First-principles data

Compound; Space group; Theory; Remark; Elastic constant C11 [GPa]; Elastic constant C12 [GPa]; Elastic constant C44 [GPa]
LuPt2Al; Fm-3m; GGA-PBEsol; doubtful: the cell is unstable against strain in DFT; 172.8; 155.1; -6.52